Simulation summary

| formula | symmetry | functional | refractive index n (HSE06) | birefringence at the HSE06 level | expt. |
|---|---|---|---|---|---|
| Lu2 O12 W3 | No. 60 | HSE06, on the structure from r2SCAN, of the electrons alone, at long wavelengths | 1.624 | 0.019 | - |
| Na2 O5 Si2 | No. 4 | HSE06, on the structure from r2SCAN, of the electrons alone, at long wavelengths | 1.500 | 0.014 | Na2 O5 Si2 (orthorhombic, Pbcn): refractive index 1.5 (at 589 nm, lower of two listed indices) |
| Ca1 Nb2 O6 | No. 147 | HSE06, on the structure from r2SCAN+U, of the electrons alone, at long wavelengths | 1.982 | 0.360 | Ca1 Nb2 O6 (fersmite, Pbcn): refractive index 2.07 (at 589 nm, least principal value, natural mineral, about 6 wt% rare-earth oxides and 2 wt% TiO2) |
| Na1 O4 Re1 | No. 88 | HSE06, on the structure from r2SCANh, of the electrons alone, at long wavelengths | 1.683 | 0.061 | - |
| F4 Ho1 Na1 | No. 125 | HSE06, on the structure from r2SCAN0, of the electrons alone, at long wavelengths | 1.452 | 0.055 | F4 Ho1 Na1 (hexagonal, P-6): refractive index 1.486 (in the basal plane) |